- the reaction Ru(dmbd)(CO)3* → Ru(dmbd)(CO)2* + CO* on Ru(0001) precovered with 10.1 H per nm², 1.59 nm² cell, dmbd: 2,3-dimethylbutadiene: rev-vdW-DF2 (remark: the search may have missed a lower arrangement of the layer) transition-state Ru–C bond length for the bond being broken 2.19 Å, magnitude of the TS imaginary frequency with the slab atoms held fixed 13 cm⁻¹, Bader charge on the adsorbate in the transition state (net) -0.77 e, ZPE correction to E_a,fwd 0.02 eV